[r²SCAN] amorphous In-Ga-Zn-O (In:Ga:Zn = 3:1:2), 24 Zn atoms, quenched, defect-free, sample ID 3 (remark: such values missed their lab check; a learned potential made the glass): mean absolute C_Q(⁶⁷Zn) (all sites) = 23.9 MHz, mean absolute ⁶⁷Zn C_Q of the 18 ZnO4 sites = 24.1 MHz, mean absolute ⁶⁷Zn C_Q of the 5 ZnO5 sites = 19.2 MHz
[PBE0-D3(BJ)//ωB97X-D3(BJ)] gas-phase reaction e + FeF(CO)₂ → Fe(CO)₂ + F⁺ + 2e (remark: not checked against measurements; the double hybrid and the other functionals disagree; a ground state's spin is unsure): thermodynamic threshold (T = 0 K) = 22.44 eV
[CCSD(T)//ωB97X-D3(BJ)] gas-phase reaction e + CH₂CHO → CHCHO⁺ + H + 2e with rearrangement of the fragment ion, parent molecule: vinoxy radical (remark: not checked against measurements): thermodynamic threshold (T = 0 K) = 11.08 eV
[DD-RSH-CAM] InP, bismuth replacing phosphorus: most positive stable charge state = 1 e, lowest charge state that is stable = 0.00 e
[PBE0-D3(BJ)//ωB97X-D3(BJ)] the gas-phase dissociative ionization e⁻ + PCl2(OtBu) → PCl(OtBu)⁺ + Cl + 2 e⁻ (remark: not checked against measurements): thermodynamic threshold (T = 0 K) = 10.61 eV
[HSE06-D3(BJ)//r²SCAN+rVV10] GaN (0001̄) face covered with adsorbed hydrogen, reaction GaH(g) + H* → GaH2* (insertion in a surface bond) at a surface N atom, 75% H coverage of the top-layer atoms, lateral cell area 1.05 nm² (remark: not checked against measurements): Ea (relative to the adsorbed state) = 1.43 eV, saddle-point energy relative to the separated reactants = -0.21 eV, reverse barrier height Eb,rev = 1.50 eV
[r²SCAN+rVV10] Si(100)-(2×1), with one F on each dimer atom, etch step F2(g) → F (on a further Si) + F (on its neighbour Si and the site's own Si), with the surface's Si-Si (the named bond) parted (the first reaction of F2 near the Si-Si back bond of (*Si)2(*SiF)SiF), 1.18 nm² cell: zero-point energy correction to the pre-reaction adsorption energy = 0.01 eV, change in zero-point energy from the separated reactants to the product = 0.06 eV
[r²SCAN+rVV10] Si(OH)(OtBu)3 adsorbed on α-cristobalite SiO2(101) with 4.9 single silanols per nm², molecular adsorption, coverage 0.61 nm⁻²: deformation energy of the surface = 0.21 eV, E(adsorbate in adsorbed geometry) − E(relaxed free adsorbate) = 0.16 eV, E_int between the deformed adsorbate and surface = -1.90 eV, nonlocal correlation contribution to the adsorption energy (dispersion) = -0.64 eV
[harmonic transition-state theory on optB88-vdW//rev-vdW-DF2] SiBr_ads + H_ads -> HBr_ads + Si_ads on NbSi₂(101̄2) (Si-terminated) (remark: the same calculation in rev-vdW-DF2 missed its lab check on barriers; the saddle has no imaginary mode on a rigid slab): base-10 logarithm of the per-site forward rate constant in s⁻¹ at 200 °C and unit coverages = -6.9, base-10 logarithm of the per-site forward rate constant in s⁻¹ at 300 °C and unit coverages = -3.4, base-10 logarithm of the per-site forward rate constant in s⁻¹ at 400 °C and unit coverages = -0.9, log10 kb (s⁻¹ per site, unit coverages) at 300 °C = 8.7
[GGA-PBEsol] hydroxylated α-Al2O3(0001), with 15.3 bridging OH per nm², band of the Mo-O stretch of O bonded to Al and Mo (mixed with the bend of OH bonded to Mo; one mode per cell) at the reacting site after the step O-MoF5* + H2O → O-MoF4(OH)* + HF (earlier: MoF6 binds at O-H and loses F as HF), 1.4 nm² cell (remark: the product may have lower forms): d_avg of the bonds involved in the stretching mode = 1.754 Å
[LAK on r²SCAN geometries] amorphous InGaZnO4 of low density (5.24 g/cm³), Ga atom (bonded to 4 O; 3.97 Å from the defect) at interstitial H (charge -1; as a hydroxyl; nearest metals Zn at 2.5 Å, In at 2.5 Å, In at 2.6 Å, Zn at 2.6 Å and In at 3.6 Å) (remark: such values missed their lab check; a learned potential made the glass; metals trap two of the electrons, and in HSE06 such forms are almost never as stable as charge +1; includes a lasting rearrangement of the glass): ⁷¹Ga QCC (C_Q) = -13.7 MHz
[GGA-PBEsol] tetragonal (P42/nmc) ZrO2 with Tb on 6.25% of the cation sites and compensating vacancies on 1.56% of the O sites, stress-free, one quasi-random Zr30Tb2O63 cell (remark: not checked against measurements): ⟨ε∞⟩ = 5.52
[r²SCAN] polar orthorhombic (Pca21) ZrO₂ with Gd on 3.12% of the cation sites and Ta on 3.12% of the cation sites, stress-free, one Zr₃₀GdTaO₆₄ SQS, homogeneous ferroelectric reversal, oxygen shifting across the cation planes via the Pbcm phase (remark: the same calculation in r2SCAN+rVV10 missed its lab check; real films switch at far lower fields): ideal coercive field from the steepest point of the switching energy profile, forward = 14.6 MV/cm, backward-switching intrinsic Ec, from the steepest gradient of the energy–polarization path = 14.9 MV/cm
[rev-vdW-DF2] the reaction CH2C(O)CHNCH2O* → CH2NCHC(CH2)O* + O* on Cu(111) (remark: this method missed its lab check): activation energy from the adsorbed reactant = 0.84 eV
[r²SCAN] ferroelectric orthorhombic HfO₂, carbon replacing oxygen next to carbon replacing oxygen, energetically preferred configuration in each charge state (remark: not checked against measurements): (2+/+) charge transition level above the VBM = 2.59 eV, linear pressure coefficient of ε(+2/+1) − E_VBM = -8 meV/GPa, pressure coefficient of the energy separation from the (+2/+1) level up to the CBM = 19 meV/GPa
[r²SCAN+rVV10] COS on beta-Si₃N₄ (0001) having 6.0 NH₂/nm² plus 6.0 NH/nm², molecular adsorption, coverage 0.67 nm⁻²: d_min(S_ads···N_surf), nonbonded = 3.33 Å, largest-magnitude change in S-C bond length on adsorption (signed) = -0.004 Å, largest-magnitude change in C-O bond length on adsorption (signed) = 0.003 Å